DFT results

hydroxylated m-HfO2(001) at a bridging OH coverage of 7.6 nm⁻², surface O atom (bonded to 2 Hf; accepting an H bond from O; 0.7 Å below the adsorbate-free surface's top heavy atom) beside reacted HBr (split into Br (on Hf) and H (on O)), surface coverage 0.95 nm⁻² by r2SCAN+rVV10 (remark: other products may be lower) => shortest bond length O-Hf 1.96 Å, longest bond length O-Hf 2.06 Å, hydrogen-bond length from H to its acceptor (accepted from O) 1.70 Å